When Cu9Au2Ge (space group P4/mmm, No. 123) is calculated with r2SCAN, the surface energy for the energetically favored orientation and termination is 1.17 J m-2 and the work function Φ for the most stable facet and termination is 4.74 eV.
When CaMgAl (space group Imma, No. 74) is calculated with r2SCAN, the surface energy for the energetically favored orientation and termination is 0.66 J m-2, the work function Φ for the most stable facet and termination is 3.01 eV and the plan-view Al share of the lowest-surface-energy plane is 20 %.
We ran r2SCAN on BaZrTi5O3N5 (space group I4/mmm, No. 139) and found that its surface energy for the energetically favored orientation and termination is 0.58 J m-2 and its work function Φ for the most stable facet and termination is 1.00 eV.
When Sc3ON2 (space group Immm, No. 71) is calculated with r2SCAN, the surface energy for the energetically favored orientation and termination is 1.39 J m-2 and the work function Φ for the most stable facet and termination is 1.50 eV.
We ran r2SCAN on Sr4Zr3N5 (space group R-3m, No. 166) and found that its surface energy for the energetically favored orientation and termination is 0.69 J m-2 and its work function Φ for the most stable facet and termination is 3.72 eV.
We ran r2SCAN on Zr3Be5Si (space group P-6m2, No. 187) (element: Si) and found that its surface energy for the energetically favored orientation and termination is 1.87 J m-2, its work function Φ for the most stable facet and termination is 3.18 eV and its plan-view Si share of the lowest-surface-energy plane is 0.00 %.
When BaCuGeO (space group P4/nmm, No. 129) is calculated with r2SCAN+rVV10, the surface energy for the energetically favored orientation and termination is 0.65 J m-2 and the work function Φ for the most stable facet and termination is 1.23 eV.
When Ba3Sr2Sc4NbO13 (space group P4/mmm, No. 123) is calculated with PBEsol, the surface energy for the energetically favored orientation and termination is 0.41 J m-2 and the work function Φ for the most stable facet and termination is 1.57 eV.
When Mn7Si2B6 (space group Cmmm, No. 65) is calculated with r2SCAN, the surface energy for the energetically favored orientation and termination is 2.14 J m-2 and the work function Φ for the most stable facet and termination is 4.77 eV.
When Zr5Ga4Si (space group Cmcm, No. 63) (element: Si) is calculated with r2SCAN, the surface energy for the energetically favored orientation and termination is 1.52 J m-2, the work function Φ for the most stable facet and termination is 3.13 eV and the plan-view Si share of the lowest-surface-energy plane is 3 %.
When La2PF2 (space group P-3m1, No. 164) is calculated with r2SCAN, the surface energy for the energetically favored orientation and termination is 0.49 J m-2 and the work function Φ for the most stable facet and termination is 1.99 eV.
When CaSc2SiS2 (space group Cmcm, No. 63) is calculated with r2SCAN, the surface energy for the energetically favored orientation and termination is 0.47 J m-2 and the work function Φ for the most stable facet and termination is 2.03 eV.
We ran r2SCAN on LaNb7Cr16 (space group P-43m, No. 215) and found that its surface energy for the energetically favored orientation and termination is 1.08 J m-2 and its work function Φ for the most stable facet and termination is 2.29 eV.
When In2SbTe (space group P4/mmm, No. 123) is calculated with r2SCAN+rVV10, the surface energy for the energetically favored orientation and termination is 0.39 J m-2 and the work function Φ for the most stable facet and termination is 4.48 eV.
When Cs2Zr9C6Bi2Te2 (space group R-3, No. 148) is calculated with r2SCAN, the surface energy for the energetically favored orientation and termination is 0.06 J m-2 and the work function Φ for the most stable facet and termination is 0.98 eV.